DFT results

Se5Zr2 (P21/m) by r²SCAN+rVV10 => E_form -1.36 eV atom⁻¹
Ir5SiTa2 (Cmc21), no spin by r²SCAN => E_form -0.55 eV atom⁻¹
CNb3 (Pmn21) by r²SCAN => E_form -0.42 eV atom⁻¹
IrPSb (P21/c) by r²SCAN => E_form -0.64 eV atom⁻¹